Computed values

TiSiC2 [P3m1]; PBEsol; atomic volume 11.5 Å3/atom